First-principles data

Crystal, Case, Method, Remark, Result
an adlayer of atomic Mo on Si-terminated Mo5Si3(110), 1.01 nm² cell, optB88-vdW//rev-vdW-DF2, not checked against measurements, "adlayer formation energy per adsorbate at 1.0/nm², with bulk Mo as the reference state 1.60 eV; adlayer formation energy per adsorbate at 14.9/nm², with bulk Mo as the reference state 0.58 eV; adlayer formation energy per adsorbate at 17.9/nm², with bulk Mo as the reference state 0.73 eV"
an adlayer of CHC on Si-terminated MnP-type RhSi(011) (axes b < a < c), 1.58 nm² cell, optB88-vdW//rev-vdW-DF2, not checked against measurements; the surface itself rearranges; lies above a mixture of thinner and denser layers in rev-vdW-DF2, "E_f per adsorbate at 5.1 nm⁻² (average, referenced to CH4(g) and H2(g)) 3.64 eV; E_f per adsorbate at 7.6 nm⁻² (average, referenced to CH4(g) and H2(g)) 3.79 eV"
an adlayer of N(CH3)2 on Si-terminated hexagonal MoSi2(10-11), 1.07 nm² cell, optB88-vdW//rev-vdW-DF2, not checked against measurements; the surface itself rearranges, "adlayer energy of formation normalized per adsorbate, 3.7 adsorbates per nm², reference gases CH4, NH3 and H2 1.02 eV; adlayer energy of formation normalized per adsorbate, 4.7 adsorbates per nm², reference gases CH4, NH3 and H2 1.12 eV; adlayer energy of formation normalized per adsorbate, 5.6 adsorbates per nm², reference gases CH4, NH3 and H2 1.31 eV; adlayer energy of formation normalized per adsorbate, 6.6 adsorbates per nm², reference gases CH4, NH3 and H2 1.72 eV"
CoSi2(111)-Si surface carrying an atomic Co adlayer, 1.12 nm² of surface per periodic cell, RPBE//rev-vdW-DF2, not checked against measurements; the surface itself rearranges; at best metastable in rev-vdW-DF2; lies above a mixture of thinner and denser layers in rev-vdW-DF2; may include the slab's own magnetism, "adlayer formation energy per adsorbate at 13.5/nm², with bulk Co as the reference state 0.25 eV; adlayer formation energy per adsorbate at 16.1/nm², with bulk Co as the reference state 0.26 eV"
an adlayer of atomic O on Si-terminated TiSi(210) (axes b < c < a), 0.97 nm² cell, rev-vdW-DF2, not checked against measurements; the surface itself rearranges, "average formation energy per adsorbate with respect to O2 gas, 10.3 adsorbates/nm² -3.87 eV; average formation energy per adsorbate with respect to O2 gas, 12.3 adsorbates/nm² -3.80 eV; average formation energy per adsorbate with respect to O2 gas, 14.4 adsorbates/nm² -3.79 eV"
HCOO* on Ru(0001), 1.02 nm² of surface per periodic cell, r2SCAN+rVV10//rev-vdW-DF2, lies above a mixture of thinner and denser layers in rev-vdW-DF2, "adlayer energy of formation normalized per adsorbate, 2.9 adsorbates per nm², reference gases H2O, CH4 and H2 0.62 eV; adlayer energy of formation normalized per adsorbate, 3.9 adsorbates per nm², reference gases H2O, CH4 and H2 0.60 eV"
C-covered C54-TiSi2(111) surface with Si termination (atomic C adlayer), 1.36 nm² of surface per periodic cell, optB88-vdW//rev-vdW-DF2, not checked against measurements, "E_f per adsorbate at 0.7 nm⁻² (average, referenced to CH4(g) and H2(g)) 1.60 eV; E_f per adsorbate at 4.4 nm⁻² (average, referenced to CH4(g) and H2(g)) 1.47 eV"
NH* on Co(0001), 0.85 nm² of surface per periodic cell, RPBE//rev-vdW-DF2, not checked against measurements, "E_f per adsorbate at 15.3 nm⁻² (average, referenced to NH3(g) and H2(g)) 0.96 eV; E_f per adsorbate at 16.5 nm⁻² (average, referenced to NH3(g) and H2(g)) 1.13 eV; E_f per adsorbate at 18.8 nm⁻² (average, referenced to NH3(g) and H2(g)) 1.40 eV"
TaSi2(10-12)-Si surface carrying an atomic Cl adlayer, 1.53 nm² of surface per periodic cell, RPBE//rev-vdW-DF2, not checked against measurements, "average formation energy per adsorbate with respect to Cl2 gas, 0.7 adsorbates/nm² -1.81 eV; average formation energy per adsorbate with respect to Cl2 gas, 2.6 adsorbates/nm² -1.80 eV; average formation energy per adsorbate with respect to Cl2 gas, 3.9 adsorbates/nm² -1.80 eV; average formation energy per adsorbate with respect to Cl2 gas, 5.2 adsorbates/nm² -1.80 eV; average formation energy per adsorbate with respect to Cl2 gas, 6.5 adsorbates/nm² -1.74 eV"
Al-terminated NiAl(100) with an adlayer of NH, 1.0 nm² of surface per periodic cell, optB88-vdW//rev-vdW-DF2, "not checked against measurements; the surface itself rearranges; lies above a mixture of thinner and denser layers in rev-vdW-DF2; may be far too high, as forms that rebuild the surface were set aside", "E_f per adsorbate at 10.0 nm⁻² (average, referenced to NH3(g) and H2(g)) -1.25 eV"
OH adlayer on the Sc/Si-terminated ScSi(010) surface (c < a < b), 1.16 nm² of surface per periodic cell, optB88-vdW//rev-vdW-DF2, "not checked against measurements; the surface itself rearranges; may be far too high, as forms that rebuild the surface were set aside", "E_f per adsorbate at 14.6 nm⁻² (average, referenced to H2O(g) and H2(g)) -1.51 eV; E_f per adsorbate at 15.5 nm⁻² (average, referenced to H2O(g) and H2(g)) -1.41 eV"
an adlayer of atomic O on Mo/N-terminated β-Mo2N(001), 1.08 nm² cell, rev-vdW-DF2, not checked against measurements, "average formation energy per adsorbate with respect to O2 gas, 0.9 adsorbates/nm² -3.32 eV; average formation energy per adsorbate with respect to O2 gas, 3.7 adsorbates/nm² -3.19 eV; average formation energy per adsorbate with respect to O2 gas, 5.6 adsorbates/nm² -3.19 eV; average formation energy per adsorbate with respect to O2 gas, 7.4 adsorbates/nm² -3.07 eV; average formation energy per adsorbate with respect to O2 gas, 9.3 adsorbates/nm² -3.02 eV; average formation energy per adsorbate with respect to O2 gas, 11.1 adsorbates/nm² -2.93 eV"
an adlayer of atomic Si on Si-terminated tetragonal WSi2(112), 1.24 nm² cell, rev-vdW-DF2, not checked against measurements; at best metastable in rev-vdW-DF2, "E_f per adsorbate at 19.3 nm⁻² (average, referenced to SiH4(g) and H2(g)) 0.12 eV"
an adlayer of atomic F on W(110), 1.14 nm² cell, RPBE//rev-vdW-DF2, "may be far too high, as forms that rebuild the surface were set aside", "average formation energy per adsorbate with respect to F2 gas, 22.8 adsorbates/nm² -2.48 eV"
layer of O adatoms on Si-terminated ZrSi2(021) (lattice parameters c < a < b), 0.92 nm² of surface per periodic cell, r2SCAN+rVV10//rev-vdW-DF2, not checked against measurements; the surface itself rearranges; lies above a mixture of thinner and denser layers in rev-vdW-DF2, "average formation energy per adsorbate with respect to O2 gas, 6.6 adsorbates/nm² -3.83 eV; average formation energy per adsorbate with respect to O2 gas, 8.7 adsorbates/nm² -3.79 eV; average formation energy per adsorbate with respect to O2 gas, 10.9 adsorbates/nm² -3.86 eV; average formation energy per adsorbate with respect to O2 gas, 13.1 adsorbates/nm² -3.90 eV"
adsorbed layer of O atoms on Al/Co-terminated CoAl(110), 0.91 nm² of surface per periodic cell, RPBE//rev-vdW-DF2, "not checked against measurements; the surface itself rearranges; at best metastable in rev-vdW-DF2; the program warned about an electronic state; may be far too high, as forms that rebuild the surface were set aside", "average formation energy per adsorbate with respect to O2 gas, 15.4 adsorbates/nm² -2.65 eV"
adlayer of CH3O on Si-terminated PtSi(011) (axes b < a < c), 1.58 nm² of surface per periodic cell, r2SCAN+rVV10//rev-vdW-DF2, not checked against measurements; the surface itself rearranges, "adlayer energy of formation normalized per adsorbate, 5.7 adsorbates per nm², reference gases CH4, H2O and H2 -0.47 eV; adlayer energy of formation normalized per adsorbate, 6.3 adsorbates per nm², reference gases CH4, H2O and H2 -0.33 eV"
N adatom overlayer on Ni(111), 0.85 nm² of surface per periodic cell, rev-vdW-DF2, not checked against measurements, "average formation energy per adsorbate with respect to N2 gas, 1.2 adsorbates/nm² -0.26 eV; average formation energy per adsorbate with respect to N2 gas, 4.7 adsorbates/nm² -0.25 eV; average formation energy per adsorbate with respect to N2 gas, 7.1 adsorbates/nm² -0.11 eV; average formation energy per adsorbate with respect to N2 gas, 18.9 adsorbates/nm² 1.30 eV"
C adatom overlayer on Ir(111), 1.03 nm² of surface per periodic cell, RPBE//rev-vdW-DF2, "a forced packing, past saturation; lies above a mixture of thinner and denser layers in rev-vdW-DF2", "E_f per adsorbate at 13.6 nm⁻² (average, referenced to CH4(g) and H2(g)) 3.27 eV"
an adlayer of C2H5 on Al-terminated Al3Ti(110), 1.4 nm² cell, rev-vdW-DF2, "not checked against measurements; the surface itself rearranges; at best metastable in rev-vdW-DF2; may be far too high, as forms that rebuild the surface were set aside", "E_f per adsorbate at 7.1 nm⁻² (average, referenced to CH4(g) and H2(g)) 1.39 eV; E_f per adsorbate at 10.0 nm⁻² (average, referenced to CH4(g) and H2(g)) 2.09 eV"
adlayer of SiH3 on Si-terminated IrSi(011) (axes b < a < c), 1.57 nm² of surface per periodic cell, optB88-vdW//rev-vdW-DF2, not checked against measurements; at best metastable in rev-vdW-DF2; lies above a mixture of thinner and denser layers in rev-vdW-DF2, "E_f per adsorbate at 8.3 nm⁻² (average, referenced to SiH4(g) and H2(g)) -0.66 eV"
Mo3Si(110)-Si surface carrying an atomic C adlayer, 1.35 nm² of surface per periodic cell, optB88-vdW//rev-vdW-DF2, not checked against measurements; the surface itself rearranges, "E_f per adsorbate at 8.9 nm⁻² (average, referenced to CH4(g) and H2(g)) 1.95 eV; E_f per adsorbate at 9.6 nm⁻² (average, referenced to CH4(g) and H2(g)) 1.99 eV; E_f per adsorbate at 10.3 nm⁻² (average, referenced to CH4(g) and H2(g)) 2.02 eV; E_f per adsorbate at 11.1 nm⁻² (average, referenced to CH4(g) and H2(g)) 2.05 eV; E_f per adsorbate at 12.6 nm⁻² (average, referenced to CH4(g) and H2(g)) 2.12 eV"
NH* on Pt(111), 1.29 nm² of surface per periodic cell, optB88-vdW//rev-vdW-DF2, -, "E_f per adsorbate at 0.8 nm⁻² (average, referenced to NH3(g) and H2(g)) 0.23 eV; E_f per adsorbate at 2.3 nm⁻² (average, referenced to NH3(g) and H2(g)) 0.31 eV; E_f per adsorbate at 4.7 nm⁻² (average, referenced to NH3(g) and H2(g)) 0.55 eV; E_f per adsorbate at 7.0 nm⁻² (average, referenced to NH3(g) and H2(g)) 0.83 eV; E_f per adsorbate at 14.8 nm⁻² (average, referenced to NH3(g) and H2(g)) 2.05 eV"
NH adlayer on the Al/Sc-terminated Al3Sc(111) surface, 1.16 nm² of surface per periodic cell, RPBE//rev-vdW-DF2, not checked against measurements; lies above a mixture of thinner and denser layers in rev-vdW-DF2, "E_f per adsorbate at 8.6 nm⁻² (average, referenced to NH3(g) and H2(g)) -0.66 eV; E_f per adsorbate at 12.1 nm⁻² (average, referenced to NH3(g) and H2(g)) -0.50 eV"